{"formula": "Ge3Si7", "sg": "Cm", "xc": "DFT-LDA", "remark": "doubtful", "mean electron mass [electron masses]": 0.25}
{"formula": "LuSH", "sg": "P4/nmm", "xc": "LDA (VWN)", "remark": "doubtful: the gap is so narrow that the bands may be inverted", "mean electron mass [electron masses]": 0.35}
{"formula": "beta-SiC", "case": "+2.4% shear deformation between [001] and [110]", "xc": "DFT (PBE)", "remark": "doubtful", "mean electron mass [electron masses]": 0.29, "observed": "unstrained SiC (zincblende, F-43m): electron mass = 0.31 m_e"}
{"formula": "SnGeSb4Se8", "sg": "Cm", "xc": "DFT (PBE)", "remark": "doubtful: the gap is so narrow that the bands may be inverted", "mean electron mass [electron masses]": 0.17}
{"formula": "Zn2SSe", "sg": "Cm", "case": "-1% equibiaxial strain in (100)", "xc": "DFT (PBEsol)", "mean electron mass [electron masses]": 0.13}
{"formula": "α-NaS", "case": "-1% equibiaxial strain in (0001)", "xc": "GLLB-SC", "mean electron mass [electron masses]": 0.43}
{"formula": "GaInCu2O4", "sg": "P-3m1", "xc": "DFT (PBE)", "mean electron mass [electron masses]": 0.44}
{"formula": "GeSn2N4", "sg": "Pm", "xc": "r2SCAN meta-GGA", "mean electron mass [electron masses]": 0.16}
{"formula": "AgCs3O", "sg": "P6_3/mmc", "case": "-1% equibiaxial strain in (10-10)", "xc": "mBJ", "remark": "doubtful", "mean electron mass [electron masses]": 0.59}
{"formula": "Zn2Cd2MgS5", "sg": "C2/m", "xc": "DFT (PBE)", "remark": "doubtful: the gap is so narrow that the bands may be inverted", "mean electron mass [electron masses]": 0.23}
{"formula": "ZnPbTe2", "sg": "P3m1", "xc": "GLLB-SC", "mean electron mass [electron masses]": 0.33}
{"formula": "Cd4P6ICl", "sg": "C2", "case": "-0.8% equibiaxial strain in (010)", "xc": "DFT (PBE)", "mean electron mass [electron masses]": 0.31}
{"formula": "MoSe2", "case": "ultrathin sheet, uniaxial strain of -1.2% in the sheet plane, transverse to the shortest primitive vector", "xc": "DFT-LDA", "remark": "doubtful", "mean electron mass [electron masses]": 0.66}
{"formula": "GaAl4P4Sb", "sg": "Cm", "case": "-1.5% equibiaxial strain in (001)", "xc": "DFT (PBE)", "mean electron mass [electron masses]": 0.36}
{"formula": "HgCd2MgTe4", "sg": "Cm", "case": "uniaxial strain ε = -1.2% along [001]", "xc": "DFT (PBEsol)", "mean electron mass [electron masses]": 0.07}
{"formula": "rock-salt SrS", "sg": "Fm-3m", "case": "at 1.5 GPa", "xc": "DFT-LDA", "mean electron mass [electron masses]": 0.40}
{"formula": "K2TaNbO6", "sg": "P4mm", "case": "+1.6% biaxial strain in the (001) plane", "xc": "DFT (PBE)", "remark": "doubtful", "mean electron mass [electron masses]": 0.42}
{"formula": "Sb4Se3Te3", "case": "ultrathin sheet, ε_biax = -3% in plane", "xc": "DFT-LDA", "mean electron mass [electron masses]": 0.13}
{"formula": "Cd4SSe3", "sg": "Cm", "xc": "DFT (PBEsol)", "mean electron mass [electron masses]": 0.07}
{"formula": "TiPbY2O6", "sg": "R32", "xc": "DFT (PBEsol)", "mean electron mass [electron masses]": 2.47}
{"formula": "Zn2CdS3", "sg": "P3m1", "xc": "DFT (PBE)", "mean electron mass [electron masses]": 0.15}
{"formula": "Al2O3", "sg": "Pnnm", "case": "at 4 GPa", "xc": "DFT (PBEsol)", "mean electron mass [electron masses]": 0.41}
{"formula": "LaBaLiTeO6", "sg": "F-43m", "xc": "r2SCAN+D4", "mean electron mass [electron masses]": 1.61}
{"formula": "SnGeSi2O8", "sg": "C2/m", "xc": "DFT (PBEsol)", "mean electron mass [electron masses]": 0.30}